First-principles data

titanium aluminum carbide (Ti4AlC3) (P63/mmc) was studied in r2SCAN, where its V/N equals 12.1 Å^3/atom. Within r2SCAN, NaRhRuO4 (Pnma) is found to have an incompressibility of 172 GPa. Ta24Os5Ir3 intermetallic (Im-3) was studied in r2SCAN, where its net magnetization equals 0.00 μ_B/atom. Within r2SCAN, BaTh10MgP12 (P63/mmc) is found to have a ΔEf of -1.62 eV per atom. sodium copper indium sulfide (NaCuIn2S4) (I-42m) was studied in r²SCAN+rVV10, where its ΔEf equals -0.81 eV per atom. The (112) surface plane of aluminum iridium vanadium oxide (AlIrV2O8) (C2/m) (on: cation) was studied in r²SCAN+U, where its adsorption energy of H2O at a cation site equals -1.46 eV, its adsorption energy of NH3 at a cation site equals -2.41 eV and its cation-site adsorption energy of H2O relative to that of NH3 equals 0.95 eV. strontium silver technetium oxide (Sr2AgTcO6) (P21/c) was studied in HSE06, where its theoretical energy band gap equals 1.36 eV. a Ba3AgCdS3F3(010) slab (Pmm2) was studied in r2SCAN, where its γ_surf equals 0.79 J/m². LiZr2N3 (P3112) (start: r²SCAN) was studied in G₀W₀@r²SCAN, where its smallest direct quasiparticle gap from G0W0 on top of r2SCAN equals 1.83 eV and its energy of the minimum direct gap above Eg in r²SCAN-based G₀W₀ equals 0.25 eV. yttrium cobalt germanide (YCoGe2) (Cmcm) was studied in r2SCAN, where its incompressibility equals 115 GPa. Within r²SCAN+rVV10, TiWCS2 (P3m1) is found to have an incompressibility of 83 GPa. Within r2SCAN, the (11-21) surface of ErPt2Al3 (P6/mmm) is found to have a γ_surf of 1.68 J/m². The (010) surface plane of rubidium scandium oxide (Rb5Sc4O8) (Cmmm) was studied in r²SCAN+rVV10, where its γ_surf equals 0.07 J/m². TiGe2O6 (C2/c) was studied in r2SCAN, where its ΔEf equals -2.24 eV per atom. Within r2SCAN, lead gold indium selenide (PbAu8In7Se16) (P-4) is found to have a ΔEf of -0.44 eV per atom. KNaSb2F10 (P1) was studied in r²SCAN+rVV10, where its shear modulus of elasticity equals 9 GPa and its E-modulus equals 23 GPa. NaLaMgTeO6 (P21) was studied in PBEsol, where its volumetric mass density equals 5.61 g/cm³ and its decomposition energy (negative if stable) equals -13 meV/atom. potassium strontium vanadium oxide (KSr2VO5) (I4/mcm) was studied in PBEsol, where its net magnetization equals 0.00 μ_B/atom. LiCu4Mg9BeAl5Te20 (I-4) was studied in r²SCAN+rVV10, where its ΔEf equals -0.71 eV per atom. Within r2SCAN, Mg2CdSb2 (Ibca) is found to have a net magnetization of 0.00 μ_B/atom. Within r2SCAN, cobalt tin sulfide (Co4SnS8) (F-43m) is found to have a net magnetization of 0.00 μ_B/atom. PbTiI6 (P-1) was studied in r²SCAN+rVV10, where its V/N equals 37.6 Å^3/atom. molybdenum rhenium carbide (MoReC) (P63mc) was studied in r2SCAN, where its V/N equals 11.9 Å^3/atom. Within the study of a defect in DD-RSH-CAM (with r²SCAN+rVV10's lattice and size correction), an interstitial H atom in magnesium cadmium telluride (MgCd3Te4) (I-42m) is found to have a DD-RSH-CAM donor transition level below the conduction band minimum of 1.00 eV, a defect acceptor level above the VBM (DD-RSH-CAM) of 1.48 eV, a min(ET − EV, EC − ET) for the deepest defect level in DD-RSH-CAM of 1.00 eV and a ΔE_form(H_i, q = +1, EF = E_VBM) from DD-RSH-CAM with a H2(g) reservoir of 0.89 eV.